Calculated properties

crystal & symmetry & theory & magnetization M [μB/atom] \\
\hline
orthorhombic MnCoGe$_4$ (manganese cobalt germanide) & Aea2 & r2SCAN meta-GGA & 0.5 \\
monoclinic BiCdSe$_2$Br & C2/m & r2SCAN+rVV10 & 0.0 \\
orthorhombic CsSrI$_3$ (cesium strontium iodide) & Cmcm & r2SCAN+rVV10 & 0.0 \\
tetragonal BaFe$_2$P$_2$ (barium iron phosphide) & I4/mmm & DFT (PBEsol) & 0.0 \\
rhombohedral KLiS·3H$_2$O & R3 & r2SCAN+rVV10 & 0.0 \\
rhombohedral Rb$_2$LaIBr$_4$ & R-3m & HSEsol & 0.0 \\
RbKFe4O7 & P63mc & r2SCAN meta-GGA & 0.0 \\
orthorhombic PbLuAuSe$_3$ (lead lutetium gold selenide) & Cmcm & rev-vdW-DF2 & 0.0 \\
tetragonal BOF (boron fluoride oxide) & P4$_2$/m & r2SCAN+rVV10 & 0.0 \\
cubic LiPtH$_3$ (lithium platinum hydride) & Pm-3m & DFT (PBEsol) & 0.0 \\
rhombohedral K$_2$FeIO$_6$ & R3 & r2SCAN meta-GGA & 0.0 \\
triclinic Cs$_2$CrI$_4$ (cesium chromium iodide) & P-1 & r2SCAN+rVV10 & 0.0 \\